Computed values

Formula; Space group; Case; Functional; Remark; Result
CaLaRh2; P4/mmm; -; PBEsol; -; average DOS within approximately ±0.4 eV of the Fermi level 0.422 states/eV per atom
Ni4Pt3; R-3m; -; MEAM (force field); -; "single-crystal elastic constant C44 66.33 GPa; νH 0.352; longitudinal sound velocity vl (polycrystalline) 4.666 km/s; transverse wave speed cT in a polycrystalline solid 2.228 km/s; Debye temperature from elastic constants 317.0 K"
IrRhSnZn; -; film with its surfaces parallel to the (110) planes, ~9 Å thick, outermost Ir replaced by Pt; HSE06; -; calculated band gap Eg 0.00 eV
TaTi8; I4/mmm; -; r2SCAN; -; V/N 17.4 A^3/atom
Sc5CN4; I4/m; (001) surface, 4.5 Å film; PBEsol; -; calculated band gap Eg 0.00 eV
CdZrF6; Fm-3m; neutral F interstitial, 32-atom cell; LDA; -; "total magnetization of the cell 1 μB; max. atomic spin moment ms 0.712 μB"
BaF5IPb2; P4/nmm; point defect Bi_Pb (4-fold site), substituted fraction x = 1/8; r2SCAN; -; "total magnetization of the cell 1 μB; max. atomic spin moment ms 0.219 μB"
ZrTi5C6; P-3m1; N substituting for C (site 1 of 3), 1 in 24; r2SCAN; -; average DOS within approximately ±0.4 eV of the Fermi level 0.145 states/eV per atom
Bi2STeI2; Pm; -; rVV10; doubtful; mh* (harmonic average over directions) 1.293 m_e
InPt2SbSr(010); P2_1/m; thickness t = 9.0 Å; HISS+SOC; -; average DOS within approximately ±0.2 eV of the Fermi level 0.410 states/eV per atom
Ge2Mg3O8Zn; R-3m; point defect Si_Ge, substituted fraction x = 1/4; HSE06; -; "calculated widest band gap in the vicinity of the Fermi level 4.641 eV; calculated highest occupied to lowest unoccupied eigenvalue gap 4.641 eV"
GeHfO8Sn2(010); Cmmm; thickness t = 10.0 Å; r2SCAN; -; electron affinity (EA) 5.56 eV
VPtSe4; -; P substituting for Se (site 3 of 4) in a sheet, 3.12% P; HSEsol; -; ionization energy 5.71 eV
Ni2RhSc4(0001); R-3m; thickness t = 21.6 Å; HSE06; -; calculated band gap Eg 0.00 eV
Co5Ga6Ni; -; film with its surfaces parallel to the (010) planes, approx. thickness: 12 Å, orientation: {110} (parent cubic basis), substitution: Ru for outermost Co; PBEsol; -; workfunction 4.87 eV
CaSrTe4(100); P4/nbm; thickness t = 3.4 Å; r2SCAN; -; calculated direct band gap 1.013 eV
CaIn2Ir4Sn4; I-42m; -; SevenNet-l3i5 (machine-learned potential); -; V/N 22.3 A^3/atom
Ag2O3 (disilver trioxide); Fdd2; point defect Pd_Ag, substituted fraction x = 1/12; PBEsol; -; substitutional energy -0.46 eV
In3AlAs4; I-42m; Te substituting for As, 1 in 16; r²SCAN+D3(BJ)-ATM; -; substitutional energy 0.92 eV
SnTiZr2; P4/mmm; -; r2SCAN; -; "lattice parameter a 4.331 Å; unit cell dimension c 4.446 Å"
IrMg3Y3Zn2(10-10); P-62m; thickness t = 6.2 Å; PET-MAD-S 1.6 (machine-learned potential); -; specific surface energy 1.19 J m⁻²
Mg5STe4(100); I-4m2; thickness t = 9.0 Å; PBEsol; doubtful: the cells may differ in a second way, such as a distortion that only some of them made, so their differences needn't come from the stated change; specific surface energy 0.38 J m⁻²
YScCu2Ga2; P-3m1; (11-20) surface, 6.4 Å film; PBEsol; -; workfunction 4.19 eV
NNi8(111); Fm-3m; thickness t = 4.1 Å; r2SCAN; doubtful; total magnetic moment per atom 0.40 μB per atom
ZrTa3V8; P3m1; neutral V vacancy (site 1 of 4), 36-atom cell; r2SCAN; -; "average outward movement of the atoms coordinating the defect site -0.217 Å; displacement d_max of the most displaced host atom 0.247 Å"
RuSiTi; P-62m; -; HSE06; doubtful: the average over energy may be far from the value at the Fermi level itself, and can even change the other way; average DOS within approximately ±0.4 eV of the Fermi level 0.388 states/eV per atom
BiIn2Pt9; P4/mmm; point defect Sb_Bi, substituted fraction x = 1/4; HSE06; -; substitutional energy -0.70 eV
Fe3O3S2Sr2; Pbam; point defect Bi_S, substituted fraction x = 1/8; r2SCAN; -; "average DOS within approximately ±0.4 eV of the Fermi level 0.228 states/eV per atom; spin polarization P close to the Fermi level -58.35 %; total magnetization of the cell 47 μB; max. atomic spin moment ms 3.514 μB"
GeSi8Sn3; P3m1; neutral point defect Vac_Sn (next to 3 Ge and 1 Sn), 48-atom host supercell; mBEEF; doubtful: the moment doesn't fit the electron count, so bands are partly filled on this k-mesh; calculated highest occupied to lowest unoccupied eigenvalue gap 0.000 eV
Po (polonium); Pm-3m; -; WC; -; bulk modulus K 52 GPa
Ti2AlN; P63/mmc; Pt substituting for Al, 12.5% Pt; HSE06; -; average DOS within approximately ±0.4 eV of the Fermi level 0.322 states/eV per atom
AlHf3N; Cmcm; -; PBEsol; -; average DOS within approximately ±0.4 eV of the Fermi level 0.508 states/eV per atom